SiO2 on Si(001) (model 2), Si dangling bond (backed by three Si, a centre of the Pb family) with added H near the interface, 1.1 Å into the Si from interface 1; r2SCAN (remark: one site in one model; shallow levels aren't counted; a lower structure may be missing); equilibrium charge state for any Fermi level position in the Si gap: 0.00 e